{"formula": "cubic Ag3Pb", "sg": "Fm-3m, No. 225", "xc": "EAM (force field)", "remark": "doubtful: the cell and its end members may not have kept one structure", "ΔE_mix vs. Im-3m Pb and Im-3m Ag [meV/atom]": 30.72}